Computed values

| Formula | Symmetry | Method | Energy relative to the composition-weighted average of Ti4Ir3 and Ti4Ru3 in their R-3 forms [meV per atom] |
|---|---|---|---|
| Ti4Ir2Ru | P-1 | r²SCAN | -43.76 |